Calculated properties

lithium cadmium titanium carbide (Li2CdTi6C3) in Cm was studied in AM05 (remark: doubtful: it includes the strain energy of another functional's geometry), where its energy relative to the composition-weighted average of LiTi2C and CdTi2C in their R3m forms equals -23.89 meV atom⁻¹.